Formula	Symmetry	Theory	Result
NiTlAtO6	P312, No. 149	r2SCAN+U	interband ε2 (0.5 eV) 1.2; interband ε2 (0.75 eV) 0.81; interband ε2 (1 eV) 1.2; interband ε2 (1.25 eV) 2.3; interband ε2 (1.5 eV) 2.7; interband ε2 (2 eV) 2.8
intermetallic Mg2TiFeRh4	P4/mmm, No. 123	DFT-r2SCAN	interband ε2 (3 eV) 21; interband ε2 (5 eV) 8.0
intermetallic ScNi2Al	Fm-3m, No. 225	DFT-r2SCAN	interband ε2 (0.5 eV) 30; interband ε2 (0.75 eV) 30; interband ε2 (1 eV) 49; interband ε2 (1.25 eV) 18; interband ε2 (1.5 eV) 9.1; interband ε2 (2 eV) 9.9
YAuGa6	P4/mmm	DFT-r2SCAN	interband ε2 (3 eV) 21; interband ε2 (5 eV) 5.4
yttrium arsenide (Y3As2)	P-3m1, No. 164	r2SCAN+rVV10	interband ε2 (0.5 eV) 13; interband ε2 (0.75 eV) 18; interband ε2 (1 eV) 21; interband ε2 (1.25 eV) 23; interband ε2 (1.5 eV) 13; interband ε2 (2 eV) 8.1
BaIrSn	C2/m	DFT-r2SCAN	interband ε2 (0.5 eV) 34; interband ε2 (0.75 eV) 26; interband ε2 (1 eV) 22; interband ε2 (1.25 eV) 17; interband ε2 (1.5 eV) 17; interband ε2 (2 eV) 13
intermetallic TaRuRh2	P4/mmm, No. 123	DFT-r2SCAN	interband ε2 (0.5 eV) 51; interband ε2 (0.75 eV) 32; interband ε2 (1 eV) 29; interband ε2 (1.25 eV) 41; interband ε2 (1.5 eV) 32; interband ε2 (2 eV) 34
intermetallic MgCoAl4	Pmma, No. 51	DFT-r2SCAN	interband ε2 (0.5 eV) 33; interband ε2 (0.75 eV) 40; interband ε2 (1 eV) 34; interband ε2 (1.25 eV) 30; interband ε2 (1.5 eV) 28; interband ε2 (2 eV) 33
intermetallic Zr5Ru6Sn	Immm, No. 71	DFT-r2SCAN	interband ε2 (3 eV) 23; interband ε2 (5 eV) 16
intermetallic Sc3IrGa5	Amm2, No. 38	DFT-r2SCAN	interband ε2 (0.5 eV) 38; interband ε2 (0.75 eV) 25; interband ε2 (1 eV) 30; interband ε2 (1.25 eV) 27; interband ε2 (1.5 eV) 25; interband ε2 (2 eV) 21
Mo2MnSnN	P4/mmm	DFT-r2SCAN	interband ε2 (0.5 eV) 80; interband ε2 (0.75 eV) 50; interband ε2 (1 eV) 39; interband ε2 (1.25 eV) 29; interband ε2 (1.5 eV) 32; interband ε2 (2 eV) 23
Ti4SiB	P4/mcc, No. 124	DFT-r2SCAN	interband ε2 (3 eV) 15; interband ε2 (5 eV) 9.5